With HSE, we obtain for a Ge–H defect pair (Ge_Si–H_i) in Si-I (net spin moment: 0 μB for charge +1, 1 μB for charge 0) (remark: one charge is never the lowest (negative U); such energies were too low in their lab check) a vertical emission energy for radiative capture of an electron by the defect in charge state +1 of 0.14 eV, a Franck-Condon photoionization energy for electron release from charge 0 of 0.22 eV, a vertical emission energy for radiative capture of a hole by the defect in charge state 0 of 0.92 eV and a vertical photoionization energy for hole emission from charge state +1 of 1.00 eV. Calculations on Y/Ta co-doped tetragonal ZrO2 (P42/nmc) with 6.25% Y and 6.25% Ta on the cation sites (epitaxially strained to the (001) plane of the polar phase at -2% biaxial strain, in its own lowest-energy orientation, single Zr28Y2Ta2O64 SQS) with GGA-PBEsol (remark: not checked against measurements) yield a pseudocubic lattice parameter, shortest axis of 4.957 Å, a second-longest pseudocubic lattice parameter of 5.155 Å and a longest cell edge in the pseudocubic setting of 5.186 Å. Calculations on a surface Cu atom (bonded to 9 Cu, and to Si and I of the adsorbate; level with the adsorbate-free surface's top heavy atom) beside reacted SiH2I2 (split into H2ISi (on Cu) and I (on Cu)) on bare Cu(111) surface (adsorbate coverage of 1.14 per nm²) with r2SCAN ΔSCF on r2SCAN+rVV10 geometries (remark: its lab check passed, but had no case like this; other products may be lower) yield a Cu 2p3/2 core-electron binding energy (CEBE) from E_F on a scale anchored to one measured line of 933.16 eV, a ΔE_B(Cu 2p3/2) relative to the substrate line of 0.36 eV, an initial-state contribution to the Cu 2p3/2 core-level shift relative to the substrate peak of 0.37 eV and a final-state component of the Cu 2p3/2 CLS (referenced to the substrate line) of -0.01 eV. Calculations on the reaction Ti(Cp)* + H* → Ti* + CpH* on Si-terminated C54-TiSi2(111) with r2SCAN+rVV10//rev-vdW-DF2 (remark: this method puts whole depositions too far uphill) yield an energy of reaction with all species adsorbed separately of 2.15 eV. Calculations on the reaction Ir(CH2CHCH2)* → Ir(CH2CHCH)* + H* on Ir(211) with harmonic transition-state theory on r2SCAN+rVV10//rev-vdW-DF2 (remark: the same calculation in rev-vdW-DF2 missed its lab check on barriers) yield a lg(k_fwd/s⁻¹) at 200 °C of 9.6, a lg(k_fwd/s⁻¹) at 300 °C of 10.2, a lg(k_fwd/s⁻¹) at 400 °C of 10.6 and a log₁₀(k_−1/s⁻¹), reverse step, per site with θ = 1 for each reacting adsorbate, T = 300 °C of 5.6. Calculations on an O atom (bonded to 2 Ga and 1 Zn; 2.68 Å from the defect) at interstitial H (charge +1; as a hydroxyl; nearest metals Zn at 2.5 Å, Ga at 2.6 Å, Zn at 2.6 Å, In at 2.6 Å and In at 2.8 Å) in underdense amorphous InGaZnO4 of density 4.75 g/cm³ with r²SCAN (remark: such values missed their lab check; a learned potential made the glass; the sign means little, as η is near 1) yield a nuclear quadrupole coupling constant C_Q of ¹⁷O of 4.62 MHz and a quadrupolar asymmetry parameter η_Q of 0.95. With HISS + transition-state theory with a kT/h prefactor, we obtain for an O vacancy near the interface of orthorhombic Hf0.5Zr0.5O2(100) on amorphous SiO2 (0.3 Å into the orthorhombic Hf0.5Zr0.5O2 from interface 1, total charge +1, reaction: H in the O vacancy → the vacancy + H on a nearby anion) (remark: one path at one site in one model; not checked against measurements) a log₁₀ of the forward reaction rate (s⁻¹) including zero-point energy at 125 °C of -4.6, a log₁₀ of the forward reaction rate (s⁻¹) including zero-point energy at 400 °C of 2.8, a common logarithm of the zero-point-corrected back-reaction rate in s⁻¹ at 125 °C of 3.7 and a common logarithm of the zero-point-corrected back-reaction rate in s⁻¹ at 400 °C of 7.7. With r2SCAN+rVV10, we obtain for a free-standing (111) film of 4 cation layers cut from polar orthorhombic (Pca21) Hf0.5Zr0.5O2 (polar axis c, Hf and Zr in alternate planes, with 1 × (OH⁻ added on the positive face and H⁺ added on the negative face) per 45 Å² cell) (remark: not checked against measurements; sensitive to the arrangement of H; the k-mesh can miss a band edge) an electron affinity (EA) based on the bulk conduction band edge, on the face with positive polarisation charge of 2.42 eV and an electron affinity E_vac − E_C (bulk E_C, surface with negative bound polarization charge) of 1.96 eV. With r2SCAN+rVV10, we obtain for the reaction O-H* + HfCl4 → O-HfCl3* + HCl at a full inhibitor layer of acetic acid (bound by AcOH + OH* → C2H3O2* + H2O; 6.7 per nm²), less one molecule per cell, on amorphous HfO2 with 6.7 OH per nm² (1.19 nm² cell) (remark: not checked against measurements; one patch of a glass that a learned potential made) a net reaction energy with reactants and products at infinite separation of -1.11 eV. With GGA-PBEsol, we obtain for the band of the skeletal bend at C bonded to three C and Hf (mixed with the C-C stretch of CH3 bonded to C; skeletal bend at CH bonded to two C and Hf; the higher in wavenumber of 2 such; 4 modes per cell) at the reacting site after the step N-H* + Hf(MeCp)2Me(OMe) → N-Hf(MeCp)2(OMe)* + CH4 on β-Si3N4(0001) with 6.0 NH2 and 6.0 NH per nm² (1.5 nm² cell) (remark: not checked against measurements; the product may have lower forms; less sure, as it couples to atoms that were held) an infrared intensity per cell for polarization perpendicular to the surface of 1.1 km/mol. Calculations on an As dopant on an O site (As_O) in monoclinic Ga2O3 (3-fold Ga-coordinated O site, mean distance 1.91 Å, total magnetic moment 0 μB for q = +1 and 1 μB for q = 0, metastable configuration for q = +1) with DD-r2SCAN (remark: a lower electronic state was found; one charge is never the lowest (negative U); one vibration describes it poorly; the host also self-traps holes; such values missed their lab check) yield a PL FWHM (0 K, hole capture, initial charge 0) of 0.40 eV. With r2SCAN+rVV10, we obtain for the reaction SiMe3(NMe2) → SiMe3* + NMe2* (dissociative adsorption) on bare Au(111) (1.16 nm² cell) (remark: not checked against measurements) an adsorption energy before reaction (negative if bound) of -1.00 eV and an energy of the product at the best site found, relative to the separated reactants of 0.11 eV. With TASK, we obtain for interstitial H atom in the vicinity of the a-HfO2/a-Al2O3 interface (site in a-HfO2 at 4.5 Å from interface no. 2, bound to 1 O in the +1 state and to 2 Hf in the -1 state) (remark: one site in one model; a metastable level in HSE06; the H stays a proton, with its electrons on the stack's own atoms; not converged with the cell's size; the same calculation in HSE06 missed its lab check) a thermodynamic transition level ε(0/-1) relative to the valence band maximum of amorphous HfO2 of 1.08 eV. Calculations on an O atom (bonded to 3 In and 1 Ga; 3.75 Å from the defect) at interstitial H (charge +1; as a hydroxyl; nearest metals Ga at 2.4 Å, In at 2.7 Å, Ga at 2.8 Å, Ga at 3.0 Å and In at 3.2 Å) in a-InGaO (In:Ga = 2:1) with LAK on r2SCAN geometries (remark: such values missed their lab check; a learned potential made the glass) yield a nuclear quadrupole coupling constant C_Q of ¹⁷O of 2.21 MHz. Calculations on the reaction Rh(C2H4)2(Cp)* → Rh(cyclo[CCHCHCHCH])(C2H4)2* + H* on Rh(111) precovered with 5.1 H per nm² (1.57 nm² surface supercell) with RPBE//rev-vdW-DF2 (remark: the reactant is unbound in this method, so this means little) yield an activation energy (E_a) relative to the adsorbed reactant state of 0.47 eV. With harmonic transition-state theory on optB88-vdW//rev-vdW-DF2, we obtain for splitting of Ti(HCl)(NH2)Cl3* into Ti(NH2)Cl3* + HCl* on the mixed nitrogen/titanium-terminated TiN(100) surface (remark: the same calculation in rev-vdW-DF2 missed its lab check on barriers; freeing the products takes more than this barrier; only an estimate, as no saddle converged; a reactant or product has no intact minimum) a lg(k_fwd/s⁻¹) at 200 °C of 11.2, a lg(k_fwd/s⁻¹) at 300 °C of 11.3 and a lg(k_fwd/s⁻¹) at 400 °C of 11.4. Calculations on loss of H⁻ from gaseous SiH2FI⁻ to give SiHFI with ωB97M-V//ωB97X-D3(BJ) (remark: not checked against measurements) yield a dissociation energy (T = 0 K) of 3.55 eV. With B3LYP-D4/C-PCM, we obtain for the aqueous oxidation of the Si-Si bond of Si(OH)-Si under the dimer of a nine-atom cage cut from Si(100) and capped with H (a cluster model of silicon) by HO2⁻ (reactants plus 3 explicit H2O, etchant conc. 1 M, multistep oxidative route) (remark: this method missed its lab check) a free energy rise between the two structures that determine the ωB97M-V barrier (25 °C) of 39.2 kJ mol⁻¹. With HISS, we obtain for interstitial H in amorphous In-Ga-Zn-O with an In:Ga:Zn atomic ratio of 3:1:1 (simulation cell of 168 atoms, sample ID 7) (remark: a learned potential made the glass; the activation energy is too high, to judge by measurements) an effective long-range hopping barrier with the deepest site as energy zero, charge +1 of 1.30 eV. With PBE0-D3(BJ)/SMD//B3LYP-D4, we obtain for the aqueous cleavage of the B-O bond of BF2-OSi(OH)3 (a cluster model of borosilicate glass) by HF (3 further explicit waters, etchant at 1 mol/L, associative path) (remark: this method missed its lab check; the change with temperature is unreliable; rough, as its top isn't a saddle) a log10 of the pseudo-first-order Eyring rate constant per bond in s⁻¹ at 80 °C and 1 mol/L etchant of -0.2. Calculations on the electron-induced dipolar dissociation of gaseous SeF2 into F⁻ and SeF⁺ with B2GP-PLYP-D3(BJ)//ωB97X-D3(BJ) (remark: not checked against measurements) yield a thermodynamic threshold (T = 0 K) of 9.86 eV. With HSE06 + Boltzmann transport with a constant relaxation time, we obtain for rhombohedral AgSbTe2 (r²SCAN geometry) (remark: the same calculation in r2SCAN missed its lab check on Hall coefficients for a constant mean free path; without dispersion, so weakly bound layers or chains may lie too far apart; the lattice has imaginary phonons at 295 K in one or more functionals; the mean Hall coefficient's sign depends on the scattering that is assumed) an ordinary Hall effect (OHE) coefficient in a weak a-axis magnetic field at 295 K (negative for electrons) of -78.0 ×10⁻¹⁰ m³/C, an ordinary weak-field Hall coefficient at 295 K with the field along the c axis (negative for electron-like carriers) of -53.4 ×10⁻¹⁰ m³/C and a directional mean of the ordinary Hall coefficient for ω_cτ ≪ 1 at 295 K (R_H < 0 for electrons) of -69.8 ×10⁻¹⁰ m³/C. With r²SCAN, we obtain for an O vacancy with added H near the interface of amorphous Al2O3 on amorphous InGaZnO4 (2.4 Å into the amorphous InGaZnO4 from interface 1) (remark: one site in one model; shallow levels aren't counted; the passivant doesn't stay bonded at the defect; a nearby site is lower; a lower state of another sort isn't counted; includes a wider rearrangement of the stack) an only stable charge state within the gap of amorphous InGaZnO4 of 3 e. With scalar-relativistic ωB97M-V, we obtain for an isolated neutral In–Hg atom pair (lowest potential curve found, separated-atom asymptote set to zero) (remark: not checked against measurements) an interaction energy at a separation of 1.5 Å of 40.71 eV, an interaction energy at a separation of 1.6 Å of 26.74 eV, an interaction energy at a separation of 1.8 Å of 11.51 eV, an interaction energy at a separation of 2 Å of 4.848 eV, an interaction energy at a separation of 2.2 Å of 1.912 eV and an interaction energy at a separation of 2.4 Å of 0.631 eV. Calculations on single magnesium adatom on suspended monolayer HfSe2 (1T polytype) without defects with r2SCAN+rVV10 (remark: this method missed its lab check; may not be converged) yield a maximum binding energy over all sites, relative to the free atom (positive = bound) of 1.30 eV, a transition-state energy for penetration relative to the free atom of 1.92 eV, a lowest-energy-site energy with respect to bulk magnesium of 0.51 eV and a transition-state energy for passing through the sheet, relative to bulk Mg of 3.73 eV. Calculations on an O atom (bonded to 3 Ga at 1.81 to 2.02 Å) in a-GaZnO (Ga:Zn = 5:1) (pristine, quenched model 1) with r²SCAN (remark: such values missed their lab check; a learned potential made the glass) yield a nuclear quadrupole coupling constant C_Q of ¹⁷O of 5.51 MHz and a quadrupolar asymmetry parameter η_Q of 0.20. Calculations on Gd/Ta co-substituted Pca2₁ ZrO2 (Gd on 6.25% of cation sites, Ta on 6.25% of cation sites) (fully relaxed, one Zr28Gd2Ta2O64 special quasirandom structure (SQS), single-domain, x_1 along the long axis and x_3 along P, with P referenced to fluorite) with HSE (remark: not checked against measurements) yield a piezoelectric tensor element e33 of -1.49 C m⁻², a piezoelectric tensor element e31 of -2.18 C m⁻², a piezoelectric tensor element e32 of -1.81 C m⁻², a piezoelectric tensor element e15 of -0.33 C m⁻² and a piezoelectric tensor element e24 of 0.68 C m⁻². With r2SCAN + spin-orbit coupling + Boltzmann transport with a constant mean free path, we obtain for ThCr2Si2-type Ru2BaAs2 (r²SCAN geometry) (remark: the same calculation in r2SCAN missed its lab check) an apparent carrier concentration from the magnitude of the mean Hall coefficient at 295 K of 2.36 ×10²² cm⁻³ and a Hall mobility μ_H at 295 K per nanometer of mean free path of 0.986 cm²/Vs. With r²SCAN, we obtain for Te on O's site in α-quartz SiO2 (space group P3221) (net spin 2 μB at charge +2 and 1 μB at charge +1, in a metastable form at charge +2) a ΔQ (+2/+1) of 8.71 amu^½ Å and a largest atom displacement on changing charge state, +2/+1 of 1.10 Å. With PBE0-D3(BJ) on r2SCAN+rVV10 geometries, we obtain for one H2 molecule in OSG network (SiCOH) of composition Si22C22O33H66 with as many CH3 groups as silicon atoms (at the bottleneck of one simulation cell, centered 1.32 Å from the nearest atom of the unperturbed glass, shortest guest–host contact H···H 2.02 Å) (remark: not checked against measurements; the glass is a bond-switching model) a permeation barrier (highest point on the lowest-barrier path through the glass, relative to the free gas) of 0.28 eV and a bottleneck energy of the easiest diffusion path through the glass, relative to the most stable site of 0.38 eV. With B2GP-PLYP-D3(BJ)//ωB97X-D3(BJ), we obtain for gaseous ZnMe(vinyl) (name: methyl(vinyl)zinc) (remark: not checked against measurements) a vertical ionization energy of 9.45 eV and an adiabatic ionisation potential (AIP) of 8.93 eV. Calculations on Sn_Mo at the (112)[1-10] STGB in C11b MoSi2 (solute coverage 1.22 atoms/nm²) with r2SCAN + Landauer transport (remark: this method missed its lab check on pure metals' clean boundaries; may not be converged; sensitive to the cell, as the crystal has few channels) yield an added area-specific resistance vs. the undoped boundary of -5.2 fΩ m², a Sharvin-corrected specific resistance of 9.64 fΩ m², an average reflection probability R of 55.6 % and a Landauer conductance per unit area of 0.05765 ×10¹⁵ S/m².